Simulation summary

compound, symmetry, case, functional, result
Ag₂SeP, "R3̄m, #166", -, PBE+D3, atomic volume 18.8 Å^3/atom
MoTiSnTe₆, "Cm, #8", under biaxial strain of +0.5% in the (001) plane, DFT (LDA), theoretical electronic band gap 0.00 eV